formula  method  d_TS(ad–Cu), shortest, lowest-barrier hop [Å]  vertical distance above the clean surface's outermost atom at the saddle of the minimum-barrier hop [Å]  net Bader charge at the saddle point of the lowest-energy hopping path [e]  absolute Hirshfeld spin moment of the adatom at the saddle point of the easiest hop [μ_B]
isolated K adatom on Cu(100)  r2SCAN+rVV10  2.98  2.75  0.84  0.00